Y5GeSe4 (space group I4/m, #87)
functional: r2SCAN meta-GGA
width of the hyperbolic region: 0.00 eV
average imaginary part of the interband relative permittivity (800–2500 nm): 3.7

CaNi2As2 (space group I4/mmm, #139)
functional: r2SCAN meta-GGA
width of the hyperbolic region: 0.00 eV
average imaginary part of the interband relative permittivity (800–2500 nm): 18